{"formula": "La3ZnO", "sg": "Imma, no. 74", "xc": "r2SCAN+rVV10", "net moment [μB per atom]": 0.00}
{"formula": "HfPd12Sn3", "sg": "P4/mmm, no. 123", "xc": "r²SCAN", "net moment [μB per atom]": 0.00}
{"formula": "CoIn8Ga7Sb16", "sg": "I-42m, no. 121", "xc": "r2SCAN+rVV10", "net moment [μB per atom]": 0.07}
{"formula": "NbSi31", "sg": "Cm, no. 8", "xc": "r²SCAN", "remark": "the magnetic order is undecided", "net moment [μB per atom]": 0.03}
{"formula": "BiGaSe3", "sg": "Ama2, no. 40", "xc": "rev-vdW-DF2", "net moment [μB per atom]": 0.00}
{"formula": "Bi2Ga4O9", "sg": "Pbam", "xc": "r²SCAN", "net moment [μB per atom]": 0.00}
{"formula": "Sr2GaBr", "sg": "P21/m, no. 11", "xc": "r2SCAN+rVV10", "net moment [μB per atom]": 0.00}
{"formula": "MnPtSb6", "sg": "C2/m, no. 12", "xc": "r²SCAN", "net moment [μB per atom]": 0.00}
{"formula": "SmBi3O6", "sg": "Pa-3, no. 205", "xc": "r²SCAN", "remark": "4f moments left out", "net moment [μB per atom]": 0.00}
{"formula": "Hg2Tl2Te", "sg": "R-3m", "xc": "optB86b-vdW", "net moment [μB per atom]": 0.00}
{"formula": "Ca3Ni8Pt", "sg": "R-3m, no. 166", "xc": "r²SCAN", "remark": "the magnetic order is undecided", "net moment [μB per atom]": 0.27}
{"formula": "MgNb3Ru4", "sg": "I4/mmm", "xc": "r²SCAN", "net moment [μB per atom]": 0.00}
{"formula": "Ba2InO3F", "sg": "P4/nmm, no. 129", "xc": "r2SCAN+rVV10", "net moment [μB per atom]": 0.00}
{"formula": "K2NaFeO3", "sg": "Cmce", "xc": "r²SCAN", "net moment [μB per atom]": 0.00}
{"formula": "LaHBr2", "sg": "P63/mmc, no. 194", "xc": "rev-vdW-DF2", "net moment [μB per atom]": 0.00}
{"formula": "Ra5Rh14B10", "sg": "Fmmm, no. 69", "xc": "r²SCAN", "net moment [μB per atom]": 0.00}